an adlayer of SiH on Mo(321), 1.11 nm² cell / rev-vdW-DF2 / mean reaction energy per adsorbate for forming the adlayer from SiH₄(g) and H₂(g), at 0.9 nm⁻²: -1.89 eV / mean reaction energy per adsorbate for forming the adlayer from SiH₄(g) and H₂(g), at 3.6 nm⁻²: -1.81 eV / mean reaction energy per adsorbate for forming the adlayer from SiH₄(g) and H₂(g), at 5.4 nm⁻²: -1.70 eV / mean reaction energy per adsorbate for forming the adlayer from SiH₄(g) and H₂(g), at 7.2 nm⁻²: -1.61 eV / mean reaction energy per adsorbate for forming the adlayer from SiH₄(g) and H₂(g), at 9.0 nm⁻²: -1.53 eV / mean reaction energy per adsorbate for forming the adlayer from SiH₄(g) and H₂(g), at 10.8 nm⁻²: -1.50 eV
atomic C adlayer on Rh(111), periodic surface cell of 1.01 square nanometres / r2SCAN+rVV10//rev-vdW-DF2 (remark: a forced packing, past saturation; the slab's lower magnetic state isn't used) / mean reaction energy per adsorbate for forming the adlayer from CH₄(g) and H₂(g), at 13.9 nm⁻²: 2.97 eV
an adlayer of atomic H on Mo/Si-terminated tetragonal MoSi2(110), 1.25 nm² cell / rev-vdW-DF2 (remark: not checked against measurements) / E_f per adsorbate at 22.4 nm⁻² (average, referenced to H₂(g)): -0.10 eV / E_f per adsorbate at 24.0 nm⁻² (average, referenced to H₂(g)): -0.02 eV
N(CH₃)₂ adlayer on Si-terminated CoSi₂(111), periodic surface cell of 1.12 square nanometres / r2SCAN+rVV10//rev-vdW-DF2 (remark: not checked against measurements; the surface itself rearranges; the thin slab's top layer has slid) / adlayer formation energy per adsorbate at 6.3 nm⁻², from CH₄(g), NH₃(g) and H₂(g): 1.92 eV
adlayer of Cp on Ru(0001), periodic surface cell of 1.59 square nanometres / r2SCAN+rVV10//rev-vdW-DF2 (remark: not checked against measurements; lies above a mixture of thinner and denser layers in rev-vdW-DF2) / mean reaction energy per adsorbate for forming the adlayer from CH₄(g) and H₂(g), at 3.8 nm⁻²: 5.00 eV
an adlayer of CHC on Ru/Si-terminated CsCl-type RuSi(110), 0.97 nm² cell / optB88-vdW//rev-vdW-DF2 (remark: not checked against measurements; the surface itself rearranges) / mean reaction energy per adsorbate for forming the adlayer from CH₄(g) and H₂(g), at 11.3 nm⁻²: 4.19 eV
NH adlayer on Al-terminated RuAl(100), periodic surface cell of 1.07 square nanometres / optB88-vdW//rev-vdW-DF2 (remark: not checked against measurements) / mean reaction energy per adsorbate for forming the adlayer from NH₃(g) and H₂(g), at 0.9 nm⁻²: -0.34 eV / mean reaction energy per adsorbate for forming the adlayer from NH₃(g) and H₂(g), at 3.7 nm⁻²: -0.53 eV / mean reaction energy per adsorbate for forming the adlayer from NH₃(g) and H₂(g), at 5.6 nm⁻²: -0.55 eV / mean reaction energy per adsorbate for forming the adlayer from NH₃(g) and H₂(g), at 7.4 nm⁻²: -0.50 eV / mean reaction energy per adsorbate for forming the adlayer from NH₃(g) and H₂(g), at 9.3 nm⁻²: -0.48 eV / mean reaction energy per adsorbate for forming the adlayer from NH₃(g) and H₂(g), at 11.2 nm⁻²: -0.49 eV
an adlayer of CHC on Ni/Si-terminated NiSi(111), 1.16 nm² cell / RPBE//rev-vdW-DF2 (remark: not checked against measurements) / mean reaction energy per adsorbate for forming the adlayer from CH₄(g) and H₂(g), at 0.9 nm⁻²: 3.65 eV